First-principles data

Task: estimate the MS-B86bl result for CoPd3Si8 in Pm-3m.
Answer: formation enthalpy -0.25 eV per atom

Task: estimate the DFT-LDA result for CsKAgSb in Ama2 (remark: doubtful: it includes the strain energy of another functional's geometry).
Answer: formation enthalpy -0.36 eV per atom